DFT results

According to r²SCAN, S on N's site next to S on N's site in wurtzite AlN (space group P63mc) (in its lowest form at each charge) (remark: not checked against measurements) has a lowest principal value of the elastic dipole tensor for q = -1, E_F = E_VBM (positive = expansive) of 40.2 eV, a middle eigenvalue of the elastic dipole tensor, charge state -1, E_F at the valence band maximum (positive for lattice expansion) of 40.5 eV and a highest elastic dipole principal value for the defect with charge -1, Fermi level at the top of the valence band (expansion positive) of 45.4 eV. According to r²SCAN, a Nb–F defect pair (Nb_Zr–F_O) in monoclinic ZrO2 (lowest-energy configuration for each charge state) (remark: the supercell may bias an open shell's anisotropy; not checked against measurements) has a lowest principal value of the elastic dipole tensor for q = +1, E_F = E_VBM (positive = expansive) of -6.3 eV, a middle eigenvalue of the elastic dipole tensor, charge state +1, E_F at the valence band maximum (positive for lattice expansion) of -1.4 eV and a highest elastic dipole principal value for the defect with charge +1, Fermi level at the top of the valence band (expansion positive) of 0.5 eV. At the DD-r²SCAN level, a S–B defect pair (S_C–B_C) in 4H-SiC (lowest-energy configuration for each charge state) (remark: not checked against measurements) shows a lowest principal value of the elastic dipole tensor for q = +1, E_F = E_VBM (positive = expansive) of 17.1 eV, a middle eigenvalue of the elastic dipole tensor, charge state +1, E_F at the valence band maximum (positive for lattice expansion) of 22.9 eV and a highest elastic dipole principal value for the defect with charge +1, Fermi level at the top of the valence band (expansion positive) of 22.9 eV. At the DD-r²SCAN level, a Ge–Ge defect pair (Ge_La–Ge_La) in A-type La2O3 (lowest-energy configuration for each charge state) (remark: the pair may not be bound; not checked against measurements) shows a lowest principal value of the elastic dipole tensor for q = +2, E_F = E_VBM (positive = expansive) of -28.3 eV, a middle eigenvalue of the elastic dipole tensor, charge state +2, E_F at the valence band maximum (positive for lattice expansion) of -5.6 eV and a highest elastic dipole principal value for the defect with charge +2, Fermi level at the top of the valence band (expansion positive) of 5.3 eV.